Simulation summary

- ordered W₀.₂₅Mo₀.₇₅Ru₃ (space group P-6m2, No. 187), Vac_{Ru}× (next to 3 Mo, 8 Ru and 1 W), 48 atoms/cell: DFT (r2SCAN) DOS within ~0.4 eV of EF 0.960 states/eV per atom